{"formula": "wurtzite Al0.83Sc0.17N containing 2.08 at.% lutetium relative to total cations", "case": "no applied stress, one quasirandom Al39Sc8LuN48 supercell, lowest-energy route found for polarity inversion of 48 f.u., path unconstrained", "xc": "r2SCAN+rVV10", "remark": "not checked against measurements", "polarisation switching barrier [meV per formula unit]": 78.8}
{"formula": "wurtzite AlN containing 33.3 at.% erbium relative to total cations", "case": "stress-free, single Al32Er16N48 special quasirandom structure, collective polarization reversal through the hexagonal-BN-like intermediate", "xc": "DFT (LDA)", "remark": "not checked against measurements", "polarisation switching barrier [meV per formula unit]": 162.2, "ΔE between final and initial polarization states, E_final − E_initial, with dopants kept on their original sites [meV per formula unit]": 1.8, "Ps along c (ΔP/2) [μC/cm²]": 107.7}
{"formula": "polar orthorhombic Hf0.5Zr0.5O2 with Ce substituting for 6.25% of the cations", "case": "(001) film with εxx = εyy = -1% in the film plane, one Hf15Zr15Ce2O64 SQS supercell, all polar units switched together via the tetragonal phase", "xc": "r2SCAN+rVV10", "remark": "not checked against measurements", "polarisation switching barrier [meV per formula unit]": 52.4, "ΔE between final and initial polarization states, E_final − E_initial, with dopants kept on their original sites [meV per formula unit]": 2.8, "Ps along c (ΔP/2) [μC/cm²]": 54.4}
{"formula": "wurtzite GaN containing 50 at.% scandium relative to total cations", "case": "(0001) film under -3% biaxial strain, one quasirandom Ga24Sc24N48 supercell, lowest of the unconstrained polarization-reversal paths found, 48 f.u. reversed", "xc": "HSE06 on r2SCAN+rVV10 geometries", "remark": "not checked against measurements", "polarisation switching barrier [meV per formula unit]": 73.5}
{"formula": "wurtzite Al0.83Sc0.17N containing 16.7 at.% lutetium relative to total cations", "case": "no applied stress, one quasirandom Al32Sc8Lu8N48 supercell, lowest-energy route found for polarity inversion of 48 f.u., path unconstrained", "xc": "HSE06 on r2SCAN+rVV10 geometries", "remark": "not checked against measurements", "polarisation switching barrier [meV per formula unit]": 53.2}
{"formula": "Al,Gd-codoped polar orthorhombic (Pca2_1) HfO2 with Al on 3.12% and Gd on 3.12% of the cation sites and compensating vacancies on 1.56% of the O sites", "case": "zero stress, one Hf30AlGdO63 SQS supercell, coherent switching, oxygen moving across the cation planes, Pbcm pathway", "xc": "DFT (r2SCAN)", "remark": "not checked against measurements", "polarisation switching barrier [meV per formula unit]": 159.3, "ΔE between final and initial polarization states, E_final − E_initial, with dopants kept on their original sites [meV per formula unit]": -1.2, "Ps along c (ΔP/2) [μC/cm²]": 71.8}
{"formula": "wurtzite GaN with Zn on 6.25% of the cation sites and compensating vacancies on 2.08% of the N sites", "case": "stress-free, one quasi-random Ga45Zn3N47 cell, lowest unconstrained path found for polarization reversal in 48 formula units", "xc": "r2SCAN+rVV10", "remark": "not checked against measurements", "polarisation switching barrier [meV per formula unit]": 110.1}
{"formula": "polar orthorhombic (Pca21) Hf0.5Zr0.5O2 with Ca on 3.12% of the cation sites and compensating vacancies on 1.56% of the O sites", "case": "ε = +2% (biaxial), (111) film, Zr16Hf15CaO63 SQS supercell, uniform P reversal, oxygen moving across the cation planes via a Pbcm structure", "xc": "DFT (r2SCAN)", "remark": "not checked against measurements", "polarisation switching barrier [meV per formula unit]": 166.5, "ΔE between final and initial polarization states, E_final − E_initial, with dopants kept on their original sites [meV per formula unit]": -1.5, "Ps along c (ΔP/2) [μC/cm²]": 71.1}